First-principles data

Cs₃PuO₄(OH)₂·H₂O (space group P2₁/c, no. 14)
functional: r2SCAN+U
Pu spin moment magnitude (with SOC): 0.94 μ_B
net spin moment with SOC: 0.96 μB per formula unit

RuLa₂B₁₀ (space group Pbam, no. 55)
functional: DFT (r2SCAN)
La 5d orbital occupancy per atom: 1.7
normalized first moment of the occupied La 5d projected density of states about E_F: -3.96 eV
La 4f orbital occupancy per atom: 0.2
normalized first moment of the occupied La 4f projected density of states about E_F: -2.19 eV
Ru 4d orbital occupancy per atom: 7.0
normalized first moment of the occupied Ru 4d projected density of states about E_F: -2.52 eV

PtPdNi₃ (space group C2/m, no. 12)
functional: DFT (r2SCAN)
heat of formation: 0.01 eV atom⁻¹

Sn2O(CO3) (space group P212121)
functional: r2SCAN shifted to the HSE06 gap
direct absorption edge (α = 1 μm⁻¹): 4.33 eV
theoretical absorption threshold measured from the band-gap energy: 0.21 eV
direct absorption edge (α = 10 μm⁻¹): 4.36 eV
direct-transition absorption coefficient α(589 nm): 0.00 per μm
ideal solar conversion efficiency of a 0.5 micron thick PV cell without phonon-assisted absorption: 0.0 %

Sn₄AuIr (space group P4/mmm, no. 123), Mössbauer signal from 193Ir nuclei
functional: DFT (r2SCAN)
iridium isomer shift referenced to metallic iridium: -0.52 mm/s

MoZr₆Sb₂ (space group P6̄2m, no. 189)
functional: DFT (r2SCAN)
bare conduction-electron plasma energy E_p: 2.42 eV
smallest eigenvalue of the unscreened plasma frequency tensor: 1.85 eV
lowest plasmon energy: 17.15 eV
solar absorptivity of the opaque material: 41 %
luminous transmittance of a 10 nm thick film: 22 %
spectral width of the hyperbolic regime: 0.00 eV

C₁₇H₁₆N₄O₂ (space group P1̄, no. 2)
functional: r2SCAN+rVV10
heat of formation: -0.13 eV atom⁻¹

CrMgB₁₄ (space group Imma, no. 74)
functional: DFT (r2SCAN)
total magnetic moment per atom: 0.00 μB per atom

C₁₀H₁₀LiNO₃ (space group C2, no. 5)
functional: r2SCAN+rVV10
dE_g/dP: -83.0 meV/GPa
theoretical band-gap deformation potential dE_g/d ln V: 1.20 eV
theoretical volume deformation potential of the minimum direct band gap: 1.30 eV
bulk modulus (K): 14.4 GPa

BiI₃O₉ (space group P2₁/c, no. 14)
functional: r2SCAN shifted to the HSE06 gap+SOC
refractive index n along [010] at λ = 589 nm: 2.16
refractive index at 589 nm at 11° to the c axis: 2.19
refractive index n at 35° from [100] (λ = 589 nm): 2.28

Ca₃Na₂Br₈ (space group C2/m, no. 12)
functional: r2SCAN+rVV10 shifted to the HSE06 gap
n (E ∥ a, λ = 589 nm): 1.76
refractive index at 589 nm normal to the ab plane: 1.77
refractive index n along [010] at λ = 589 nm: 1.77

La6Os2PtBr3 (space group C2/m)
functional: r2SCAN+rVV10
volume: 29.5 Å^3/atom

ordered Cs₀.₄K₀.₆H (space group C2/m, no. 12)
functional: hybrid DFT (HSE06)
theoretical energy band gap: 3.90 eV

Sr3Al2Ge2 (space group Immm)
functional: DFT (r2SCAN)
K_0: 44 GPa

Ga₇Pd₄Ca₃ (space group C2/m, no. 12)
functional: DFT (r2SCAN)
average Bader charge of Ca: 1.39 e
average Bader charge of Pd: -1.03 e
average Bader charge of Ga: -0.01 e

AlGa₆Ca₂ (space group P3̄m1, no. 164)
functional: DFT (r2SCAN)
K_0: 61 GPa

CrCl₂F₄ (space group C2/m, no. 12)
functional: r2SCAN+rVV10
chromium 3d density of states at the Fermi energy per eV per chromium atom: 1.76
chlorine 3p density of states at the Fermi energy per eV per chlorine atom: 0.28
fluorine 2p density of states at the Fermi energy per eV per fluorine atom: 0.21

Bi₄In₂Ra₃ (space group C2/m, no. 12)
functional: r2SCAN+rVV10
reflectance (λ = 450 nm): 44 %
reflectance (λ = 550 nm): 42 %
reflectance (λ = 633 nm): 40 %
reflectance (λ = 650 nm): 40 %

URb₂Cl₅ (space group Pnma, no. 62)
functional: r2SCAN+U
m_e* along a: 20 m_e
electron effective mass along [010]: 43 m_e

HfSc₂Se₄ (space group Cmmm, no. 65)
functional: DFT (r2SCAN)
Bader volume averaged over Sc sites: 11.1 Å3
Bader volume averaged over Hf sites: 13.9 Å3
Bader volume averaged over Se sites: 30.3 Å3

RhAlO₂ (space group P6₃/mmc, no. 194)
functional: DFT (r2SCAN)
spectral width of the hyperbolic regime: 2.10 eV
mean interband ε″ (800–2500 nm): 7.2

Ga₂La₅Te (space group I4/mcm, no. 140)
functional: DFT (r2SCAN)
unscreened plasma frequency: 2.01 eV
root mean square (RMS) electron velocity on the Fermi surface: 2.31 ×10⁵ m/s
bulk resistivity × electron mean free path: 29.9 ×10⁻¹⁶ Ω m²
minimum plasma energy ħω_p: 1.82 eV
max. plasma freq.: 2.35 eV
resistivity–mean free path product along the best axis: 22.6 ×10⁻¹⁶ Ω m²

CrBa₃O₅ (space group I4/mcm, no. 140)
functional: r2SCAN+U
hole effective mass m_h* in the (001) plane: 23 m_e
hole effective mass along the c axis: 16 m_e

Cr₂AlScO₆ (space group R3, no. 146)
functional: r2SCAN+U shifted to the HSE06 gap
index of refraction at 589 nm for light polarized perpendicular to the c-axis: 2.11
refractive index n in the crystallographic c direction at λ = 589 nm: 2.10